{"compound": "Pd2CoF9", "space_group": "C2", "method": "r²SCAN+U", "mass per unit volume [g cm⁻³]": 4.90, "energy relative to the most stable decomposition products [meV/atom]": 38}
{"compound": "AuPtLa", "space_group": "P4/nmm", "method": "r²SCAN+rVV10", "formation energy from the elements [eV per atom]": -1.0}
{"compound": "PdSBr2", "space_group": "P-1", "method": "HSE06", "theoretical direct gap E_g^dir [eV]": 2.36}
{"compound": "KCrSe2", "space_group": "R-3m", "system": "double counting: following, kelvin: 600", "method": "PBEsol+DMFT at 600 K, paramagnetic", "DMFT band gap in the paramagnetic phase [eV]": 1.3, "largest PM-state long-lived site magnetic moment along one axis calculated with DMFT [μB]": 3.2, "max. local √⟨m_z²⟩ (DMFT) [μB]": 3.44}
{"compound": "Cs3NiO6", "space_group": "P-1", "method": "r2SCAN", "largest site-resolved magnetic moment [μB]": 0.68, "saturation magnetization [T]": 0.16, "energy of the lowest non-ferromagnetic order relative to the ferromagnetic state [meV per magnetic atom]": 4}
{"compound": "Zr3HfRb2O9", "space_group": "R3m", "method": "r2SCAN", "atomic volume [Å^3/atom]": 15}
{"compound": "Ga3Cr2", "space_group": "P4/m", "method": "r2SCAN", "rigidity modulus [GPa]": 48, "E-modulus [GPa]": 120}
{"compound": "Ga3CoTb8", "space_group": "P6_3mc", "method": "r2SCAN", "atomic volume [Å^3/atom]": 25}
{"compound": "LaLiO2", "space_group": "P2_1/c", "method": "PBE", "formation energy from the elements [eV per atom]": -2.8}
{"compound": "TlFeBr3", "space_group": "Pnma", "method": "r²SCAN+rVV10", "mass per unit volume [g cm⁻³]": 6.11, "energy relative to the most stable decomposition products [meV/atom]": -23, "E_coh [eV per atom]": 3.17}
{"compound": "Mn2NaSbTe", "space_group": "I4_1md", "method": "r²SCAN+rVV10", "mass per unit volume [g cm⁻³]": 4.73, "energy relative to the most stable decomposition products [meV/atom]": 40, "E_coh [eV per atom]": 3.20}
{"compound": "MoLi2Br6", "space_group": "R-3", "method": "r²SCAN+U+rVV10", "magnetic moment [μB per atom]": 0.2}
{"compound": "Pb3S2I2", "space_group": "C2/m", "method": "rev-vdW-DF2", "atomic volume [Å^3/atom]": 32}
{"compound": "WFe2O6", "space_group": "I4_1/amd", "method": "PBE", "mass per unit volume [g cm⁻³]": 2.86, "energy relative to the most stable decomposition products [meV/atom]": 19, "E_coh [eV per atom]": 5.76}
{"compound": "Na2Co(SeO4)2·2H2O", "space_group": "P-1", "method": "r²SCAN+U", "formation energy from the elements [eV per atom]": -1.3}
{"compound": "Na2CoF6", "space_group": "P-31m", "method": "r²SCAN+U", "reaction energy for F2 evolution [eV per molecule]": 1.25, "first-step weight loss due to F2 release [%]": 8.7}